According to r2SCAN, Y6Al2CN (space group Fm-3m) has an imaginary dielectric function ε2 (interband only) at 0.5 eV of 0.00, an imaginary dielectric function ε2 (interband only) at 0.75 eV of 1.9, an imaginary dielectric function ε2 (interband only) at 1 eV of 10, an imaginary dielectric function ε2 (interband only) at 1.25 eV of 14, an imaginary dielectric function ε2 (interband only) at 1.5 eV of 16 and an imaginary dielectric function ε2 (interband only) at 2 eV of 23.